Calculated properties

| Formula | Symmetry | System | Method | Remark | Result |
|---|---|---|---|---|---|
| β-Si3N4(0001) (6.0 NH2/nm², 6.0 NH/nm²) | - | C atom (in a molecule with no bond to the surface; bonded to 2 H, O and C; one of 3 alike) of intact adsorbed (3-aminopropyl)triethoxysilane, at a coverage of 0.67/nm² | r²SCAN ΔSCF on r²SCAN+rVV10 geometries | not checked against measurements | core-level C 1s binding-energy shift (relative to C bonded to 2 H, O and C in gaseous APTES) -0.80 eV; initial-state part of the C 1s shift (relative to C bonded to 2 H, O and C in gaseous APTES) 0.08 eV; final-state (screening) part of the C 1s shift (relative to C bonded to 2 H, O and C in gaseous APTES) -0.88 eV |
| Co(0001) (clean surface) | - | C atom (in C6H6N; bonded to H and 2 C; one of 2 alike) of the adsorbed product of the step aniline → NHPh* + H* (aniline dissociates at a bond to H), at a coverage of 1.19/nm² | r²SCAN ΔSCF on r²SCAN+rVV10 geometries | not checked against measurements; the product may have lower forms | core-level C 1s binding-energy shift (relative to C bonded to H and 2 C in gaseous aniline, C-C 1.39 to 1.40 Å, after adding the adsorbate-free surface's work function) -0.18 eV; initial-state part of the C 1s shift (relative to C bonded to H and 2 C in gaseous aniline, C-C 1.39 to 1.40 Å, after adding the adsorbate-free surface's work function) 2.64 eV; final-state (screening) part of the C 1s shift (relative to C bonded to H and 2 C in gaseous aniline, C-C 1.39 to 1.40 Å, after adding the adsorbate-free surface's work function) -2.82 eV |
| hydroxylated α-Al2O3(0001) (15.3 bridging OH/nm²) | - | C atom (in a molecule with no bond to the surface; bonded to 3 H and C) of intact adsorbed BuOH, at a coverage of 0.73/nm² | r²SCAN ΔSCF on r²SCAN+rVV10 geometries | not checked against measurements | core-level C 1s binding-energy shift (relative to C bonded to 3 H and C in gaseous BuOH) -0.74 eV; initial-state part of the C 1s shift (relative to C bonded to 3 H and C in gaseous BuOH) 0.17 eV; final-state (screening) part of the C 1s shift (relative to C bonded to 3 H and C in gaseous BuOH) -0.91 eV |
| clean monoclinic ZrO2(-111) surface | - | C atom (in C3H5O2; bonded to 2 H and 2 C) of reacted EtCOOH (split into C3H5O2 (on Zr) and H (on O)), at a coverage of 0.75/nm² | PBEsol ΔSCF on r²SCAN+rVV10 geometries | not checked against measurements; other products may be lower | core-level C 1s binding-energy shift (relative to C bonded to 2 H and 2 C in gaseous EtCOOH) -1.11 eV |
| hydroxylated β-Ga2O3(010) surface with 5.8 terminal and 5.8 bridging OH groups per nm² | - | C atom (in CH2Ga; bonded to 2 H and Ga, and to Ga of the surface) of the adsorbed product of the step O-GaMe2* → O-Ga(CH2)* + CH4 (earlier: GaMe3 binds at O-H and loses Me as CH4), at a coverage of 0.73/nm² | PBEsol ΔSCF on r²SCAN+rVV10 geometries | not checked against measurements; the product may have lower forms | core-level C 1s binding-energy shift (relative to C bonded to 3 H and Ga in gaseous GaMe3) -1.32 eV |
| clean α-quartz SiO2(0001), reconstructed with Si–O–Si bridges | - | C atom (in C3H8N; bonded to 2 H, C and N) of the adsorbed product of the step Hf(NEtMe)4 → Hf(NEtMe)3* + NEtMe*, at a coverage of 0.70/nm² | HSE06 ΔSCF on r²SCAN+rVV10 geometries | not checked against measurements; the product may have lower forms | core-level C 1s binding-energy shift (relative to C bonded to 2 H, N and C in gaseous Hf(NEtMe)4) 0.85 eV |
| Ru(0001) fully covered with fcc-site H | - | C atom (in C8H21HfO4; bonded to 3 H and C; C-C 1.51 Å) of reacted Hf(OEt)4 (turned into C8H21HfO4 (with H from the slab, on Ru)), at a coverage of 0.63/nm² | RPBE ΔSCF on r²SCAN+rVV10 geometries | not checked against measurements; other products may be lower; the hole is probably overscreened in this small cell | core-level C 1s binding-energy shift (relative to C bonded to 3 H and C in gaseous Hf(OEt)4, after adding the adsorbate-free surface's work function) -0.01 eV |
| bare monoclinic HfO2(001) | - | C atom (bonded to 3 H and C; one of 2 alike) of intact adsorbed AlMe2(OiPr), coverage 0.95 per nm² | HSE06 ΔSCF on r²SCAN+rVV10 geometries | not checked against measurements; the surface is metastable, as it has a lower form; at best metastable, as a reacted form is lower; a bond of the surface opens | core-level C 1s binding-energy shift (relative to C bonded to 3 H and C in gaseous AlMe2(OiPr)) -0.18 eV |
| bare Ti(0001) | - | C atom (in C2H5O; bonded to 3 H and C) of reacted EtOH (split into C2H5O (on Ti) and H (on Ti)), coverage 0.84 per nm² | r²SCAN ΔSCF on r²SCAN+rVV10 geometries | not checked against measurements; other products may be lower | core-level C 1s binding-energy shift (relative to C bonded to 3 H and C in gaseous EtOH, after adding the adsorbate-free surface's work function) -0.98 eV; initial-state part of the C 1s shift (relative to C bonded to 3 H and C in gaseous EtOH, after adding the adsorbate-free surface's work function) 1.40 eV; final-state (screening) part of the C 1s shift (relative to C bonded to 3 H and C in gaseous EtOH, after adding the adsorbate-free surface's work function) -2.38 eV |
| pristine NiSi(010) in the Pnma setting with b as the smallest lattice parameter | - | C atom (bonded to H and 2 C; one of 2 alike) of intact adsorbed RuCp2, at a coverage of 0.89/nm² | RPBE ΔSCF on r²SCAN+rVV10 geometries | not checked against measurements; the thin slab distorts; the surface is metastable, as it has a lower form; partly dissociated, with a bond stretched by over 18% | core-level C 1s binding-energy shift (relative to C bonded to H, 2 C and Ru in gaseous RuCp2, after adding the adsorbate-free surface's work function) -1.32 eV |
| nitrided SiO2 film on a 4H-SiC(11-20) substrate | - | C atom (bonded to 1 H at 1.11 Å and 3 Si at 1.92 to 1.93 Å; bonded to the added H; 2.3 Å into the 4H-SiC from the interface) at interstitial H (charge +1; 3.3 Å into the 4H-SiC from the interface) in a stack | PBEsol ΔSCF on HSE06 geometries | atoms' shifts narrowly missed their lab check; one small model of the interface | core-level C 1s binding-energy shift (relative to the same atom without the defect) 1.52 eV; initial-state part of the C 1s shift (relative to the same atom without the defect) 1.55 eV; final-state (screening) part of the C 1s shift (relative to the same atom without the defect) -0.03 eV |
| 2×1-reconstructed Ge(100) slab with both atoms of every dimer singly H-terminated | - | C atom (in C2H6Al; bonded to 3 H and Al; one of 2 alike) of the adsorbed product of the step Ge-H* + AlMe3 → Ge-AlMe2* + CH4, at a coverage of 0.78/nm² | r²SCAN ΔSCF on r²SCAN+rVV10 geometries | not checked against measurements; the product may have lower forms | core-level C 1s binding-energy shift (relative to C bonded to 3 H and Al in gaseous AlMe3) -0.92 eV; initial-state part of the C 1s shift (relative to C bonded to 3 H and Al in gaseous AlMe3) 0.60 eV; final-state (screening) part of the C 1s shift (relative to C bonded to 3 H and Al in gaseous AlMe3) -1.52 eV |
| bare Cu(100) | - | C atom (bonded to 2 O and C) of intact adsorbed acetic acid, coverage 0.99 per nm² | RPBE ΔSCF on r²SCAN+rVV10 geometries | not checked against measurements | core-level C 1s binding-energy shift (relative to C bonded to 2 O and C in gaseous AcOH, after adding the adsorbate-free surface's work function) -2.99 eV |
| bare W(110) | - | C atom (bonded to H, 2 C and Ru, and to W of the surface; one of 2 alike) of intact adsorbed RuCp2, coverage 0.88 per nm² | PBEsol ΔSCF on r²SCAN+rVV10 geometries | not checked against measurements; partly dissociated, with a bond stretched by over 18% | core-level C 1s binding-energy shift (relative to C bonded to H, 2 C and Ru in gaseous RuCp2, after adding the adsorbate-free surface's work function) -0.82 eV |
| 4H-silicon carbide | P63mc | Cl-Ga pair (ClC–GaSi), 4H polytype, charge +2, on the C site with 4 Si at 1.89 Å and the Si site with 4 C at 1.89 to 1.90 Å, atom: C with 3 Si at 1.85 to 1.87 Å and 1 Ga at 1.93 Å, 1.9 Å from the defect | HSE06 ΔSCF on r²SCAN geometries | such values missed their lab check | core-level C 1s binding-energy shift (relative to the same site in the perfect crystal) 0.38 eV; core-level C 1s binding-energy shift (relative to the mean over C's sites in the perfect crystal) 0.40 eV |
| clean (001) face of TiSi2 in the C54 structure | - | C atom (bonded to 3 H and N; C-N 1.47 Å; one of 4 alike) of intact adsorbed Sn(NMe2)4, at a coverage of 0.64/nm² | RPBE ΔSCF on r²SCAN+rVV10 geometries | not checked against measurements; the thin slab distorts; the surface is metastable, as it has a lower form; partly dissociated, with a bond stretched by over 18%; at best metastable, as a reacted form is lower | core-level C 1s binding-energy shift (relative to C bonded to 3 H and N in gaseous Sn(NMe2)4, after adding the adsorbate-free surface's work function) -1.83 eV |
| bare Si(100) slab with p(2×2) dimer buckling | - | C atom (bonded to 3 C) of intact adsorbed Pt(MeCp)Me3, at a coverage of 0.85/nm² | HSE06 ΔSCF on r²SCAN+rVV10 geometries | not checked against measurements; partly dissociated, with a bond stretched by over 18%; at best metastable, as a reacted form is lower; less sure, as electrons probably drifted into a level that the hole pulls down | core-level C 1s binding-energy shift (relative to C bonded to 3 C and Pt in gaseous Pt(MeCp)Me3) -1.17 eV |
| Al(111) (clean surface) | - | C atom (bonded to 3 H and N; one of 8 alike) of intact adsorbed Ti(NMe2)4, at a coverage of 0.91/nm² | RPBE ΔSCF on r²SCAN+rVV10 geometries | not checked against measurements; partly dissociated, with a bond stretched by over 18% | core-level C 1s binding-energy shift (relative to C bonded to 3 H and N in gaseous Ti(NMe2)4, a mean over 8 such atoms, after adding the adsorbate-free surface's work function) -1.04 eV |
| dimerized (100) surface of Si0.5Ge0.5 with (2×1) periodicity and one chlorine atom adsorbed on each dimer atom | - | C atom (in C2H6, which has no bond to the surface; bonded to 3 H and C; one of 2 alike) of reacted InMe3 (split into CH3ClIn (with Cl from the slab, on Si) and C2H6 (with no bond to the surface)), at a coverage of 0.82/nm² | r²SCAN ΔSCF on r²SCAN+rVV10 geometries | not checked against measurements; one random arrangement of the alloy; other products may be lower | core-level C 1s binding-energy shift (relative to C bonded to 3 H and In in gaseous InMe3) 0.35 eV; initial-state part of the C 1s shift (relative to C bonded to 3 H and In in gaseous InMe3) 0.56 eV; final-state (screening) part of the C 1s shift (relative to C bonded to 3 H and In in gaseous InMe3) -0.21 eV |
| clean GaN(10-10) | - | C atom (bonded to O and 2 C, and to N of the surface) of intact adsorbed acetylacetone (enol), at a coverage of 1.01/nm² | HSE06 ΔSCF on r²SCAN+rVV10 geometries | not checked against measurements; at best metastable, as a reacted form is lower | core-level C 1s binding-energy shift (relative to C bonded to O and 2 C in gaseous Hacac, 1.31, 1.38 and 1.49 Å from its heavy neighbours) -0.70 eV |
| Ir(111) (clean surface) | - | C atom (in C7H9; bonded to 2 H and 2 C) of the adsorbed product of the step Ru(EtCp)2 → Ru(EtCp)* + EtCp*, at a coverage of 0.98/nm² | RPBE ΔSCF on r²SCAN+rVV10 geometries | not checked against measurements; the product may have lower forms | core-level C 1s binding-energy shift (relative to C bonded to 2 H and 2 C in gaseous Ru(EtCp)2, after adding the adsorbate-free surface's work function) -0.35 eV |
| clean Cu2O(111) | - | C atom (bonded to 3 H and C) of intact adsorbed acetic acid, at a coverage of 0.81/nm² | r²SCAN ΔSCF on r²SCAN+rVV10 geometries | not checked against measurements; another termination may be more stable; the surface is metastable, as it has a lower form; includes a rearrangement of the slab; less sure, as electrons probably drifted into a level that the hole pulls down | core-level C 1s binding-energy shift (relative to C bonded to 3 H and C in gaseous AcOH) -0.44 eV; final-state (screening) part of the C 1s shift (relative to C bonded to 3 H and C in gaseous AcOH) -1.33 eV |
| clean TiN(100) | - | C atom (bonded to 3 H and C) of intact adsorbed HNEtMe, at a coverage of 0.86/nm² | r²SCAN ΔSCF on r²SCAN+rVV10 geometries | not checked against measurements; the hole is probably overscreened in this small cell | core-level C 1s binding-energy shift (relative to C bonded to 3 H and C in gaseous HNEtMe, after adding the adsorbate-free surface's work function) -1.44 eV; final-state (screening) part of the C 1s shift (relative to C bonded to 3 H and C in gaseous HNEtMe, after adding the adsorbate-free surface's work function) -2.25 eV |